With HISS, we obtain for an O vacancy near the interface of amorphous HfO2 on amorphous In2O3 (5.0 Å into the amorphous In2O3 from interface 1, at a site bonded to 4 In) (remark: one site in one model; one charge is only metastable; the glass itself may hold the carrier; the defect moves or rebonds away from this site; not converged with the cell's size; a lower structure may be missing; the same calculation in HSE06 missed its lab check) a +2/0 trap level above the valence band edge of amorphous In2O3 of 3.95 eV.